First-principles data

At the CCSD(T) with measured sublimation enthalpies level, the balanced reaction WF6(g) + 3 CH3CH2OH(g) ⟶ W(s) + 6 HF(g) + 3 CH3CHO(g) shows a reaction enthalpy ΔH at T = 298 K of 3.97 eV.